{"formula": "α-cristobalite SiO₂(101) surface with 4.9 OCH₃ groups per nm²", "case": "S atom (in C2H5S; bonded to C, and to C of the surface; accepting an H bond from O) of reacted EtSH (split into C3H8S (with CH3 from the slab, with no bond to the surface) and H (on O)), θ = 0.61 nm⁻²", "xc": "r2SCAN on r2SCAN+rVV10 geometries", "remark": "other products may be lower", "Bader charge of S (ground state) [e]": -0.03, "Bader charge of S (with the core hole, counting its charge) [e]": 0.00, "adsorbate's gain of Bader electrons with the core hole (which overstates the charge transfer)": 0.53}
{"formula": "titanium nitride TiN", "sg": "#225", "case": "(100) cleavage through a layer of substitutional S on N sites, S coverage 2.79 nm⁻², i.e. 1 per 4 surface primitive cells, neutral supercell, cut at a 2.12 Å interplanar spacing, both faces Ti/N-terminated, pre-cleavage state with S embedded in the bulk", "xc": "r2SCAN", "Bader charge of S [e]": -1.32, "shortest S-Ti distance [Å]": 2.289, "expansion normal to the sheet [Å]": 0.18}
{"formula": "clean monoclinic ZrO₂(1̄11) slab", "case": "S atom (in F3S; bonded to 3 F, and to O of the surface) of reacted SF4 (split into F3S (on O and Zr) and F (on Zr)), θ = 0.75 nm⁻²", "xc": "r2SCAN on r2SCAN+rVV10 geometries", "remark": "other products may be lower; less sure, as electrons probably drifted into a level that the hole pulls down", "Bader charge of S (with the core hole, counting its charge) [e]": 2.02, "adsorbate's gain of Bader electrons with the core hole (which overstates the charge transfer)": 0.81}
{"formula": "Ta", "sg": "#229", "case": "S–vacancy complex, S in 5-fold Ta coordination", "xc": "r2SCAN", "Bader charge of S [e]": -1.30, "Bader volume of S [Å³]": 18.7}